Calculations on Ni(UO$_{2}$)$_{2}$(PO$_{4}$)$_{2}$·12H$_{2}$O (P-1) with r2SCAN+U+rVV10 yield a hull distance of 0.0 meV atom⁻¹, a theoretical density of 3.25 g/cm3 and a formation energy with SOC of -1.642 eV/atom.